Simulation summary

Within HSE06, the scandium–silicon complex (Sc_Hf–Si_Hf) in monoclinic HfO2 (charge -2, spin 1/2, about C1 symmetry, nucleus: Hf with 7 O at 2.03 to 2.25 Å, 3.44 Å from the atom with the most spin) (remark: the isotropic part lacks core polarization) is found to have an isotropic ¹⁷⁷Hf hyperfine coupling a of 14.4 MHz and an axial ¹⁷⁷Hf hyperfine coupling b (A∥ = a + 2b) of 0.97 MHz.